Sr$_2$RhCdN (P4/mmm), +2% strain applied along the [001] axis; DFT-LDA; calculated band gap: 0.00 eV
HfSe (P63/mmc); WC (remark: doubtful); mean Fermi velocity: 4.462 10⁵ m/s
BaSrNH (Cm), under biaxial strain of -1% in the (010) plane; HSE06@PBE; calculated smallest direct gap: 2.879 eV
CsRbNaAs (P63mc), at 2 GPa; r²SCAN+D3(BJ)-ATM (remark: doubtful); hole mass (harmonic mean over directions): 3.452 m_e
C$_{20}$H$_{14}$N$_4$ (P$\bar{1}$), at 1.5 gigapascals; r²SCAN+D3(BJ) (remark: doubtful); mean electron mass: 1.83 m_e
SrMoO$_3$ (Imma); PBEsol+DMFT; largest lasting moment of a d shell in the paramagnet: 0.449 μB; largest instantaneous moment of a d shell: 1.753 μB; mass enhancement of the quasiparticles: 1.470
ordered Hf$_{0.5}$Zr$_{0.5}$OSe (Pmm2), at 5 gigapascals; PET-MAD-S 1.6+D3(BJ) (machine-learned potential); volume: 18.8 Å³/atom
SrLu$_2$HfO$_6$ (R$\bar{3}$); TASK; hole mass (harmonic mean over directions): 3.549 m_e